r2SCAN meta-GGA run on monoclinic CaPt2InSn (P21/m, monoclinic) finished: permittivity at 633 nm (ε1) = -11, permittivity at 633 nm (ε2) = 15
r2SCAN+rVV10 run on orthorhombic C12H8CdN10S2 (Aea2, orthorhombic) finished: electrons per atom (filled shells, H 1s) = 0.6, band centre from the valence band top (filled shells, H 1s) = -6.49 eV, electrons per atom (filled shells, S 3p) = 4.3, band centre from the valence band top (filled shells, S 3p) = -1.50 eV
r2SCAN meta-GGA run on tetragonal NiRh4In5 (P4/mmm, tetragonal) finished: colour CIELAB (L*) = 74, colour CIELAB (a*) = 1, colour CIELAB (b*) = 6, colour CIELAB (C*) = 6
r2SCAN meta-GGA run on tetragonal Ca2Ni5C3 (P4/mbm, tetragonal) finished: plasma frequency = 3.03 eV, rms Fermi velocity = 2.73 ×10⁵ m/s, resistivity times mean free path = 15.7 ×10⁻¹⁶ Ω m², lowest plasma frequency = 2.94 eV, highest plasma frequency = 3.20 eV, resistivity times mean free path along best axis = 12.9 ×10⁻¹⁶ Ω m²
r2SCAN meta-GGA run on orthorhombic Ni2IrPd (Pmmm, orthorhombic) finished: resistivity times mean free path along worst axis = 14.4 ×10⁻¹⁶ Ω m²
r2SCAN meta-GGA run on monoclinic La3IrZn3 (C2/m, monoclinic) finished: unscreened plasma energy of free electrons = 2.90 eV, least unscreened plasma energy over polarisations = 2.30 eV, lowest plasmon = 12.24 eV, plasmonic quality −ε1/ε2 at 633 nm = 0.25, sunlight absorbed by an opaque piece = 39 %, daylight through a 10 nm film = 27 %
r2SCAN meta-GGA run on tetragonal CaCuZnGe2 (I-4m2, tetragonal) finished: bulk modulus = 78 GPa
r2SCAN+U run on SrNiF4 (I4/mcm) finished: magnetisation = 0.28 T
r2SCAN+rVV10 run on Tl2YUS4 (P2/m) finished: mean Bader charge (Tl) = 0.59 e, mean Bader charge (Y) = 1.99 e, mean Bader charge (U) = 1.93 e, mean Bader charge (S) = -1.28 e
r2SCAN meta-GGA run on PdCuAuGa (Pmmm) finished: shear modulus = 29.5 GPa, Young's modulus = 83.3 GPa, Poisson ratio = 0.41, density = 12.5 g/cm³, hydrostatic bulk modulus = 157 GPa, universal anisotropy index = 3.1
r2SCAN meta-GGA run on Na5TlF8 (I-4) finished: electron mass (in the ab plane) = 0.78 m_e, electron mass (along c) = 0.93 m_e
r2SCAN+rVV10 run on tetragonal K2Eu2BiSb (P4mm, tetragonal) finished: distance to the next valence band of its spin = 0.00 eV, distance to the valence top of the other spin = 0.92 eV
r2SCAN+rVV10 run on monoclinic SnSb3Se6 (P21/m, monoclinic) finished: field gradient Vzz (Sn) = -4.39 ×10²¹ V/m², field gradient's asymmetry (Sn) = 0.00
r2SCAN meta-GGA run on Y3Co4Si4 (I-43m) finished: states at the Fermi level per eV per atom of its element (Y 4d) = 0.42, states at the Fermi level per eV per atom of its element (Co 3d) = 0.47, states at the Fermi level per eV per atom of its element (Si 3p) = 0.20
r2SCAN+rVV10 run on CuCdBr4 (P21/c) finished: magnetic moment = 0.0 μB/atom
r2SCAN meta-GGA run on cubic Mn2TiGa (Fm-3m, cubic) finished: site moments (Mn) = 3.21 μB, site moments (Ti) = -1.23 μB, site moments (Ga) = -0.09 μB